Calculated properties

Calculations on ScMgNiCu (F-43m) with r2SCAN yield an orbital-resolved DOS at E$_{F}$ for Sc 3d (eV⁻¹ per Sc atom) of 0.97, an orbital-resolved DOS at E$_{F}$ for Ni 3d (eV⁻¹ per Ni atom) of 0.49 and an orbital-resolved DOS at E$_{F}$ for Cu 3d (eV⁻¹ per Cu atom) of 0.094.
Calculations on Tl$_{3}$PaI$_{2}$Cl$_{6}$ (#12) with r²SCAN+rVV10 yield a first-neighbor distance r(Pa–Cl) of 2.53 Å, a first-neighbor distance r(Tl–Cl) of 3.19 Å and a first-neighbor distance r(Tl–I) of 3.37 Å.